formula, space group, theory, remark, result
CaIn2Te4, No. 82, r2SCAN+rVV10, -, In–Te nearest-neighbor distance 2.79 Å; Ca–Te nearest-neighbor distance 3.17 Å
Zr2As2SeS, No. 44, r²SCAN, -, average net Bader charge per Zr atom 1.88 e; average net Bader charge per As atom -0.82 e; average net Bader charge per Se atom -1.00 e; average net Bader charge per S atom -1.13 e
AgSb2F11, No. 140, r²SCAN, -, ratio of bulk modulus to shear modulus 4.21; longitudinal elastic wave velocity (vl) 3.06 km/s; transverse sound velocity 1.30 km/s; average sound velocity 1.47 km/s; Debye temperature TD 175 K; κ_min 0.50 W/(m·K)
BaMg4, No. 139, r²SCAN, -, unscreened free-carrier plasma energy ħω_p 4.15 eV; minimum unscreened plasma energy over polarizations 3.92 eV; ħω of the lowest plasmon 9.46 eV; Q_LSP (−ε′/ε″) at 633 nm 0.98; solar absorptance at zero transmittance 29 %; visible light transmittance of a 10 nm film 29 %
C8H14O12Zn, No. 2, r2SCAN+rVV10 shifted to the HSE06 gap, -, threshold energy for direct absorption of 1 per micrometer 4.74 eV; computed optical absorption onset relative to Eg 0.35 eV; threshold energy for direct absorption of 10 per micrometer 5.16 eV; direct contribution to the absorption coefficient at 589 nm 0.00 per μm; theoretical maximum power conversion efficiency of a 0.5 μm thick solar cell from direct absorption 0.0 %
Ca2Zn3Ga2, No. 12, r²SCAN, -, NN Zn–Zn separation 2.54 Å; Zn–Ga nearest-neighbor distance 2.62 Å; Ca–Zn nearest-neighbor distance 3.01 Å
C13H11ClF2N2O3, No. 2, r2SCAN+rVV10 shifted to the HSE06 gap, -, "n (λ = 589 nm, E at 40° to c) 1.52; index of refraction at 32° to the a-axis for a wavelength of 589 nm 1.79; n (λ = 589 nm, E at 55° to c) 2.09"
Mn2O(PO4), No. 15, r2SCAN+U, -, P–O nearest-neighbor distance 1.53 Å; Mn–O nearest-neighbor distance 1.89 Å
Ca2Pt6P, No. 12, r²SCAN, -, density of states at the Fermi level with spin-orbit coupling 0.42 per eV per atom; cohesive energy per atom with spin-orbit coupling (SOC) 5.07 eV atom⁻¹
V5Cr4Au, No. 123, r²SCAN, "metallic, and in good metals electrons carry most of the heat", ratio of bulk modulus to shear modulus 2.41; longitudinal elastic wave velocity (vl) 5.07 km/s; transverse sound velocity 2.62 km/s; average sound velocity 2.93 km/s; Debye temperature TD 367 K; κ_min 1.0 W/(m·K)
Hf4ZrC4, I4/m, r²SCAN, -, absolute value of the nuclear quadrupole coupling constant of zirconium 85.1 MHz; highest-frequency Zr NQR line 25.5 MHz; EFG tensor eigenvalue Vzz for C -0.73 ×10²¹ V/m²; quadrupole asymmetry parameter for carbon 0.72
ScTi2TaC4, I4/mmm, r²SCAN, -, ΔHf -0.86 eV atom⁻¹
inverse Heusler Mn2CoSi, No. 216, r²SCAN, -, Mn–Co nearest-neighbor distance 2.44 Å; NN Mn–Mn separation 2.44 Å; Mn–Si nearest-neighbor distance 2.44 Å
La2MnN3, No. 71, r²SCAN, -, maximum spin moment within an atomic sphere 2.94 μB
CsCdBr2F, P4/mmm, HSE06, -, computed E_gap 2.84 eV
Bi2NiMnO6 (bismuth nickel manganese oxide), No. 15, HSE06, -, computed lowest direct bandgap 2.28 eV; computed Eg^SOC 2.12 eV
C6H6NO6PZn, P21/m, r2SCAN+rVV10, -, E above hull 183 meV per atom; cohesive energy Ec 5.00 eV atom⁻¹; density 2.23 g/cc
IrPd5Al6, No. 71, r²SCAN, -, electronic DOS at the Fermi energy 0.35 per eV per atom
BaIr2Ga2, No. 70, r²SCAN, "metallic, and in good metals electrons carry most of the heat", ratio of bulk modulus to shear modulus 2.67; longitudinal elastic wave velocity (vl) 3.72 km/s; transverse sound velocity 1.86 km/s; average sound velocity 2.08 km/s; Debye temperature TD 223 K; κ_min 0.53 W/(m·K)
KErO2, No. 166, r²SCAN, -, electron band mass 0.66 mₑ
W2Mo5Cr, No. 10, r²SCAN, -, P(EF) -12 %
FeAl2TeO8, No. 65, r2SCAN+U, -, average net Bader charge per Fe atom 1.89 e; average net Bader charge per Al atom 2.60 e; average net Bader charge per Te atom 3.49 e; average net Bader charge per O atom -1.32 e
C8H7FO2, P21/c, r2SCAN+rVV10, -, "F 2p electron count per atom (filled states) 5.3; fluorine 2p band centre (filled states only, valence band top at zero) -6.37 eV"
LiMoP2O7, No. 4, r2SCAN+U, -, "Mo 4d electron count per atom (filled states) 4.0; molybdenum 4d band centre (filled states only, valence band top at zero) -2.64 eV; P 3p electron count per atom (filled states) 1.1; phosphorus 3p band centre (filled states only, valence band top at zero) -6.73 eV; O 2p electron count per atom (filled states) 5.0; oxygen 2p band centre (filled states only, valence band top at zero) -4.40 eV"
NaGa(SeO4)2, No. 12, r²SCAN, -, electron effective mass along b 0.38 mₑ; effective mass of conduction electrons along a direction inclined 9° to the reciprocal lattice vector a* 0.60 mₑ; me* at 9° from c 0.78 mₑ
AgRhS2, No. 156, HSE06, -, computed E_gap 1.56 eV
ZnF3, No. 221, r²SCAN, -, average net Bader charge per Zn atom 1.80 e; average net Bader charge per F atom -0.60 e
Ba3Ag2Bi4, No. 12, r2SCAN+rVV10, -, "ωp 1.01 eV; square root of the mean-square Fermi velocity 4.02 ×10⁵ m/s; ρ0 × λ 210 ×10⁻¹⁶ Ω m²; ħω_p,min 0.47 eV; largest principal plasma frequency 1.22 eV; ρ0λ along the best axis 155 ×10⁻¹⁶ Ω m²"
MgFeV(P2O7)2, P1, HSE06, -, maximum magnitude of the atomic-sphere moment μ(Fe) 3.99 μB; maximum magnitude of the atomic-sphere moment μ(V) 1.55 μB; maximum magnitude of the atomic-sphere moment μ(O) 0.11 μB
Cs2RbEuF6, No. 14, r²SCAN, -, "Eu 4f electron count per atom (filled states) 6.1; europium 4f band centre (filled states only, valence band top at zero) -0.61 eV; F 2p electron count per atom (filled states) 5.7; fluorine 2p band centre (filled states only, valence band top at zero) -2.49 eV"
quaternary Heusler CrFeCoGa, No. 216, r²SCAN, -, real part of the dielectric constant at a wavelength of 633 nm 1.1; imaginary part of the dielectric constant at a wavelength of 633 nm 35
Sc8Ge3SbTe4, R-3m, r²SCAN, -, unscreened free-carrier plasma energy ħω_p 2.67 eV; minimum unscreened plasma energy over polarizations 2.53 eV; ħω of the lowest plasmon 0.60 eV; transparency bandwidth above the plasmon resonance 0.06 eV; solar absorptance at zero transmittance 58 %; visible light transmittance of a 10 nm film 35 %